Computed values

With PET-MAD-S 1.6+D3(BJ) (machine-learned potential), we obtain for a sheet of Bi$_{3}$SbS$_{3}$Te$_{3}$ (space group Pm, monoclinic) (1L nanosheet) a cleavage energy of 0.32 J/m2. Calculations on SnPtS$_{2}$Se$_{2}$ (space group P3m1, trigonal) with B3LYP yield a calculated widest gap near the Fermi level of 1.169 eV and a calculated gap between filled and empty levels of 1.169 eV.